DFT results

r2SCAN+D3(BJ)-ATM gives a neutral Se interstitial in ZrSe2Br2 (C2/m) (30-atom cell) a calculated maximum gap around the Fermi energy of 1.010 eV and a calculated electronic gap between occupied and empty levels of 1.010 eV.

HSE06 hybrid DFT predicts that the In_Sn defect (next to 4 S and 2 Te) in Sn3PtS6Te2 (Cm) (1 in every 12 substituted) has a calculated maximum gap around the Fermi energy of 0.353 eV and a calculated electronic gap between occupied and empty levels of 0.000 eV.